Calculated properties

r2SCAN molecular dynamics gives the recoil ejection of H from the surface of GaN(0001), with H on three in four of the top Ga atoms (topmost H, bonded to 1 surface Ga atom, initial velocity along the outward normal, 1.05 nm² supercell, T = 0 K) (remark: not checked against measurements) an outward kinetic energy left to the H once it has escaped (estimated after a recoil of 3.63 eV) of 0.09 eV and an outward kinetic energy left to the H once it has escaped (estimated after a recoil of 5.232 eV) of 1.70 eV. r2SCAN molecular dynamics gives the recoil ejection of H from the surface of fluorinated monoclinic HfO2(001), with 7.6 bridging F per nm², then modified (added HF: 0.9 per nm²) (H atom 0.04 Å below the topmost atom, with 1 H-O bond to the surface, recoil along the outward surface normal, 1.06 nm² cell, 0 K) (remark: not checked against measurements) an outward kinetic energy left to the H once it has escaped (estimated after a recoil of 5.681 eV) of 0.15 eV and an outward kinetic energy left to the H once it has escaped (estimated after a recoil of 7.873 eV) of 2.39 eV.